Calculations on the Ge_Mg defect in orthorhombic MgGeO3 (Pbca) (Wyckoff 8c, x = 0.15, y = 0.12, z = 0.16) with r2SCAN with HSE06 band edges (remark: further charges may be stable) yield a transition level above valence band (+2/0) of 3.58 eV and a transition level below conduction band (+2/0) of 1.42 eV.
With HSE06, we obtain for the (011) surface of orthorhombic Hf2N2S (Immm) (outermost layer N, subsurface Hf, from the bulk band edges) an electron affinity of 2.73 eV.
With HSE06, we obtain for the V_Hg defect in orthorhombic HgPbP14 (Pnma) a transition level above valence band (0/-2) of 0.97 eV and a transition level below conduction band (0/-2) of 1.07 eV.
With r2SCAN with HSE06 band edges, we obtain for the Pb_Bi defect in rhombohedral Bi3InO6 (R-3) a transition level above valence band (+1/-1) of 1.08 eV and a transition level below conduction band (+1/-1) of 2.31 eV.
Calculations on the V_Sc defect in monoclinic Sc2Se2S (C2/m) (2d site at (0, 0.5, 0.5)) with r2SCAN with HSE06 band edges (remark: further charges may be stable) yield a transition level above valence band (+1/-3) of 0.28 eV and a transition level below conduction band (+1/-3) of 1.25 eV.
Calculations on the (102) surface of orthorhombic Mg4(CN2)N2 (Pnma) (outermost layer N (out of MgCN5), subsurface C (out of MgC), Mg (out of MgC), Mg, MgN, MgCN4 (out of MgCN5) and 2 N, from the bulk band edges) with HSE06 yield an electron affinity of 1.59 eV.
With r²SCAN, we obtain for the (10-11) surface of HfTi2C2 (R-3m) (ending in Ti over C and Hf) an outer atoms move out from slab middle (Ti) of -0.46 Å.
Calculations on the (111) surface of orthorhombic Zn2SnO4 (Cmmm) (outermost layer 2 O, subsurface Zn, from the bulk band edges) with HSE06 yield an electron affinity of 4.74 eV. As measured, Zn2SnO4 (Fd-3m) has an electron affinity of 4.1 eV.
With r²SCAN, we obtain for the (001) surface of tetragonal CaLa2Ag3 (P4/mmm) (outermost layer Ca, subsurface Ag and, on the other side, outermost layer Ag, subsurface La) a mean surface energy of 0.87 J/m² and a mean tensile surface stress averaged over directions of 0.4 N/m.
With r²SCAN, we obtain for the (0001) surface of rhombohedral ZnCr3(SO4)6 (R3) (outermost layer Cr, subsurface 3 O) a work function of 7.33 eV.
With r²SCAN, we obtain for a nearest-neighbor V_La–Ge_La pair in hexagonal La2O3 (remark: the host may rearrange around Ge_La–v_La(0); Ge_La–v_La can rearrange into a lower defect) a metastable transition level above valence band (0/-1) of 0.70 eV.
Calculations on tetragonal TaNbSe (P4/nmm) with r2SCAN+rVV10 yield a states at Fermi level with spin-orbit coupling of 0.57 per eV per atom.
Calculations on the K_Ba defect in trigonal BaNbSbO6 (P-31c) with r2SCAN with HSE06 band edges yield a transition level above valence band (0/-1) of 0.96 eV and a transition level below conduction band (0/-1) of 3.25 eV.
Calculations on interstitial H in Cu3SbSe3 (Pnma) (in the growth that favours it most) with r2SCAN with HSE06 band edges yield a formation energy with Fermi level at valence band top (charge +1) of 1.09 eV and a formation energy with Fermi level at valence band top (charge -1) of 2.20 eV.
Calculations on the (001) surface of stannite Cu2CdGeSe4 (I-42m) (outermost layer a half-occupied layer of Cu, subsurface 2 Se) with r²SCAN yield a tensile surface stress averaged over directions of 0.1 N/m.
With r²SCAN, we obtain for the (10-14) surface of rhombohedral SrAg4Sb2 (R-3m) (outermost layer Ag, subsurface Ag and SrSb2) a tensile surface stress averaged over directions of 0.5 N/m.
Calculations on the Mg_In defect in cubic In4As3P (P-43m) with HSE06 yield a transition level above valence band (0/-1) of 0.03 eV and a transition level below conduction band (0/-1) of 0.62 eV.
With r²SCAN, we obtain for Al and Cu on each other's sites in monoclinic La2Cu2Al (C2/c) (charge: 0) an energy to exchange two nearby atoms of 0.63 eV.
Calculations on the (110) surface of Ba4P2O (Cmce) (ending in half a plane of O over P, from the bulk band edges) with r2SCAN+rVV10 yield an electron affinity of 1.87 eV.
With HSE06, we obtain for the (100) surface of cubic TbN (Fm-3m) (outermost layer TbN, subsurface TbN, from the bulk band edges) (remark: 4f levels left out) an electron affinity of 2.89 eV.
With r²SCAN, we obtain for the (101) surface of La3Ta2N5Se2 (I4/mmm) (ending in half a plane of La over N, from the bulk band edges) an electron affinity of 3.11 eV.
With r²SCAN, we obtain for the (001) surface of tetragonal Ba3Sc2O7 (I4/mmm) (outermost layer O, subsurface Ba) a surface energy of 0.51 J/m2.
Calculations on the (10-11) surface of trigonal SrMgCoF6 (P-31c) (outermost layer F, subsurface SrF (out of SrF2) and Co, from the bulk band edges) with HSE06 yield an electron affinity of 1.39 eV.
With DD-RSH-CAM, we obtain for the V_O defect in rhombohedral Y3ScO6 (R-3) (18f site at (0.03, 0.21, 0.4)) (remark: further charges may be stable) a transition level above valence band (-1/-2) of 7.17 eV and a transition level below conduction band (-1/-2) of 0.38 eV.
With r²SCAN, we obtain for the (100) surface of Na3AlH6 (Fm-3m) (ending in NaAlH4 over H, from the bulk band edges) an electron affinity of 0.96 eV.
Calculations on the N_O defect in monoclinic Li4SeO5 (C2/c) (4e (0, 0.37, 0.25)) with r2SCAN with HSE06 band edges yield a unpaired electrons (charge +3) of 0.00, a unpaired electrons (charge +1) of 0.00, a unpaired electrons (charge 0) of 1 and a unpaired electrons (charge -1) of 0.00.
With r²SCAN, we obtain for VO2(R) a site moments (V) of 0.89 μB and a site moments (O) of -0.08 μB.
With r2SCAN+rVV10 with HSE06 band edges, we obtain for the V_Te defect in orthorhombic ScInTe3 (Cmc2_1) (Wyckoff site 4a, (x, y, z) = (0, 0.06, 0.75), atomic chemical potentials minimizing the defect formation energy) (remark: further charges may be stable) a formation energy with Fermi level in mid gap of 1.52 eV.
With r2SCAN+rVV10, we obtain for the V_Zr× defect in rhombohedral ZrNCl (R-3m) (Zr-rich) a change of net moment of 0.0 μB.
Calculations on monoclinic As2Se3 with r2SCAN+rVV10 with HSE06 band edges yield a p type limit above valence band of -0.08 eV and a n type limit below conduction band of 0.23 eV.
Calculations on the V_Se defect in monoclinic Se2S (C2) (under the most favorable growth conditions for the defect) with r2SCAN+rVV10 with HSE06 band edges (remark: From another starting structure this defect rearranged the whole cell, so a lower form exists, its energies are upper limits, and its levels may be wrong) yield a formation energy with Fermi level at valence band top (charge +2) of 1.38 eV, a formation energy with Fermi level at valence band top (charge +1) of 1.12 eV, a formation energy with Fermi level at valence band top (charge 0) of 1.36 eV, a formation energy with Fermi level at valence band top (charge -1) of 2.14 eV and a formation energy with Fermi level at valence band top (charge -2) of 3.53 eV.
Calculations on the H_i defect in tetragonal Cu2MgSiS4 (I-42m) with r2SCAN with HSE06 band edges yield a transition level above valence band (+1/-1) of 1.28 eV and a transition level below conduction band (+1/-1) of 1.70 eV.